Computed values

| Compound | Symmetry | Case | Method | Remark | n-type DOS effective mass m_d* at the HSE06 level [m_e] |
|---|---|---|---|---|---|
| BeTe | F-43m | carriers: electrons | HSE06 with spin-orbit coupling where it matters, at 300 K | - | 1.01 |
| RaCaTi₂O₆ | P4/mmm | - | HSE06 with spin-orbit coupling where it matters, at 300 K | - | 1.83 |
| PrBi₇Sn₆O₂₄ | P1 | - | HSE06 with spin-orbit coupling where it matters, at 300 K | without spin-orbit coupling | 0.85 |
| Sr₃La₄O₉ | Cc | - | HSE06 with spin-orbit coupling where it matters, at 300 K | - | 2.03 |
| Bi2Te2O7 | C2/m | - | HSE06 with spin-orbit coupling where it matters, at 300 K | - | 1.28 |
| Ag₂ZnSiO₄ | I4̄ | - | HSE06 with spin-orbit coupling where it matters, at 300 K | - | 0.36 |
| PrTiSbO₆ | P312 | - | HSE06 with spin-orbit coupling where it matters, at 300 K | without spin-orbit coupling | 1.08 |
| magnesium zirconium trioxide (MgZrO₃) | R3̄ | - | HSE06 with spin-orbit coupling where it matters, at 300 K | - | 13.04 |